Calculated properties

Formula & Space group & Case & Theory & ΔE (vs. I41md phase) [meV atom⁻¹] \\
\hline
HfPtO4 & Cmmm & started as P2/m & r²SCAN+D3(BJ) & -18.63 \\